According to r2SCAN+rVV10, TlNb6Te8 in P-3 has a surface energy for the energetically favored orientation and termination of 0.37 J m-2 and a WF of the most easily formed facet in its most stable termination of 4.73 eV.
At the r2SCAN with the RPA's correction level, Va_N× in baddeleyite-type tantalum oxide nitride shows a formation energy of a neutral N vacancy including the random phase approximation correction of 2.95 eV.
At the r2SCAN meta-GGA level, CaPtSn in Pnma shows a volume of 22.4 Å3/atom.
According to r2SCAN+rVV10, Ta3MoS8 in P6_3/mmc has a calculated band gap Eg of 0.00 eV.
At the G0W0 with spin-orbit coupling level, Ag2ZnGeTeS3 in P1 shows a calculated band gap Eg of 1.91 eV.
At the r2SCANh level, YBi7Si8O28 in C2 shows a ΔEf of -2.40 eV/atom.
According to r2SCAN, against HSE06's band edges, interstitial Si in forsterite (Mg2SiO4) in Pnma has a donor ionization energy of 1.70 eV and a distance of the deepest charge transition level from the closer band edge of 3.09 eV.
According to r2SCAN+U, V3MoO6 in R-3 has a net magnetic moment μ of 0.60 μB per atom.
At the r2SCAN meta-GGA level, a Mg2Ni3Si(21-31) slab in R-3m (no spin) shows a surface formation energy of 1.96 J m-2.
At the r2SCAN meta-GGA level, Pt32Si16F in P4/mmm (no spin) shows a density of 14.93 g/cm3, a cohesive energy of 6.00 eV/atom and a D(EF) of 0.243 per eV per atom.
At the HSE06 with spin-orbit coupling where it matters, at 300 K level, ordered Ga0.875Al0.125Sb in F-43m shows a m*_DOS,h (HSE06) of 0.45 m₀.
At the r2SCAN meta-GGA level, Mn2RuGe5 in P-4n2 shows a ΔEf of -0.05 eV/atom.